First-principles data

## interstitial H atom beneath the Ru(0001) surface, 1.7 H/nm², most stable site at a depth of 2.15–4.3 Å
r2SCAN+rVV10 on rescaled rev-vdW-DF2 geometries results
absorption energy per H atom with respect to H2 gas (negative when exothermic): 0.34 eV